With optB86b-vdW, we obtain for InSbTe2 (#166) a theoretical VBM–CBM gap of 0.00 eV.
With DFT (r2SCAN), we obtain for MoCu3Te4 (#215) a DOS within ~0.4 eV of EF of 0.701 states/eV per atom.
Calculations on the (100) face of La2Fe2O3S2 (#139) (7.9 Å film) with DFT (PBEsol) yield an E_surf of 0.86 J/m2.
Calculations on WMnFeAl (#216) with DFT (r2SCAN) yield a DOS within ~0.2 eV of EF of 0.142 states/eV per atom, a G_Hill of 164.9 GPa, a Young's modulus (Voigt–Reuss–Hill average) of 409.7 GPa, a c11 of 477.8 GPa, a c12 of 158.6 GPa and a c44 of 168.5 GPa.
Calculations on the (11-20) surface of Co4Pt2Cu (R-3m) (5.2 Å film) with PET-OMat-S (machine-learned potential) yield an E_surf of 2.12 J/m2.
Calculations on YPt2Pd3 (#166) with PET-OMAD-S (machine-learned potential) yield a G_Hill of 63.55 GPa, a Young's modulus (Voigt–Reuss–Hill average) of 170.1 GPa, a c11 of 282.9 GPa, a c12 of 133.8 GPa, a c13 of 117.3 GPa and a c33 of 275.6 GPa.
Calculations on a Ge-for-Ga substitution (Ge_Ga) in InGaS3 (#169) (1 in 6) with SCAN+rVV10 (remark: doubtful: it includes the strain energy of another functional's geometry) yield a ΔE_sub of 2.19 eV.
Calculations on the (001) face of Sc4OsCl4 (#15) (12.1 Å film) with DFT (r2SCAN) yield an average nearest-neighbour interatomic distance of 2.582 Å, a distance between the top and bottom atomic planes of the slab of 15.26 Å and a minimum interatomic distance of 2.424 Å.
Calculations on an Y-for-Sc substitution (Y_Sc) (10-fold site) in Sc2RuZn4 (#129) (1 in 8) with hybrid DFT (HSE06) yield a ΔE_sub of 0.74 eV.
Calculations on a neutral C interstitial defect (C_i) in SrLaAg2Ge2 (#164) (24-atom cell, from the pure elements) with DFT (r2SCAN) (remark: doubtful: it includes the strain energy of another functional's geometry) yield a formation energy E_f of 1.89 eV.
Calculations on Hf6HgBi2 (#189) with hybrid DFT (HSE06) yield a formation energy per atom of -0.17 eV atom⁻¹.
Calculations on ordered Mg0.5Zn0.5S0.875Se0.125 (#156) with hybrid DFT (HSE06) yield a theoretical largest Eg near the Fermi energy of 3.144 eV and a theoretical occupied-unoccupied gap of 3.144 eV.
With DFT (r2SCAN), we obtain for a neutral Cl vacancy (4-fold site) in Gd2NCl3 (Pbcn) (24-atom cell) a theoretical largest Eg near the Fermi energy of 2.762 eV and a theoretical occupied-unoccupied gap of 0.020 eV.
Calculations on a neutral Au interstitial in Au12AgZn3 (P4/mmm) (32-atom cell) with optB86b-vdW (remark: doubtful) yield a DOS within ~0.4 eV of EF of 0.273 states/eV per atom.
Calculations on the (11-20) face of CaRuGa2 (#166) (10.5 Å film) with DFT (r2SCAN) yield an average nearest-neighbour interatomic distance of 2.625 Å, a distance between the top and bottom atomic planes of the slab of 8.460 Å and a minimum interatomic distance of 2.434 Å.
With DFT (r2SCAN), we obtain for a neutral Bi-on-Pd antisite defect (Bi_Pd) in Bi2Pd (#205) (24-atom cell) an avg. 1NN radial relaxation around the defect (+ outward, − inward) of 0.277 Å and a maximum host-atom displacement of 0.278 Å.
Calculations on HfNb4C3 (P63/mmc) with DFT (PBEsol) yield a formation energy per atom of -0.53 eV atom⁻¹.
Calculations on ordered ZrTa0.5Nb0.5Se2Te2 (#12) with BEEF-vdW (remark: doubtful: it includes the strain energy of another functional's geometry) yield a formation energy per atom of -0.83 eV atom⁻¹.
With rVV10, we obtain for a neutral W-on-Se antisite defect (W_Se) (site 1 of 3) in ordered W0.25Mo0.75Se1.5Te0.5 (#44) (24-atom cell) (remark: doubtful: it relaxed to a cell whose proportions differ from the given one's by over 8%) a theoretical largest Eg near the Fermi energy of 0.450 eV and a theoretical occupied-unoccupied gap of 0.000 eV.
With DFT (r2SCAN), we obtain for PbCdSn2Se2S2 (#12) an effective mass of electrons of 0.22 m₀.
Measurements on undoped Zr3N4 (cubic Th3P4 type, I-43d) find a band gap of 1.6 eV (direct; spectroscopy combined with theory, soft X-ray spectroscopy). Calculations on a Pt-for-Zr substitution (Pt_Zr) in c-zirconium(IV) nitride (1 in 12) with DD-RSH-CAM yield a theoretical largest Eg near the Fermi energy of 1.268 eV and a theoretical occupied-unoccupied gap of 1.268 eV.
Calculations on a Cl-for-S substitution (Cl_S) in BeZnS2 (#115) (1 in 16) with r2SCAN+D3(BJ)-ATM yield a ΔE_sub of 2.47 eV.
Calculations on a film with its surfaces parallel to the (100) planes of Rb2AuCuTe2 (about 8 Å thick (on the ordered crystal's own axes), with Cs for the outermost Rb) with hybrid DFT (HSE06) yield an electron affinity of 1.57 eV.
Calculations on Cl substituting for S (next to 2 Pb and 4 Sn) in SnPbS2 (Pmmm) (1 in 12) with DFT (PBEsol) yield a theoretical occupied-unoccupied gap of 0.000 eV.